[r²SCAN] TiIr7 (Fm-3m), biaxially strained by +2% in the (001) plane, cell otherwise fixed: DOS within ~0.2 eV of EF = 0.623 states/eV per atom, energy difference ΔE with respect to the unstrained lattice = 27.11 meV/atom, average in-plane stress (tensile positive) = 14.45 GPa
[PBEsol] MgHgZn2Te4 (P3m1), -1% biaxial strain in the (0001) plane: lowest optical-branch frequency at the BZ center (negative for an imaginary mode) = 22.96 cm-1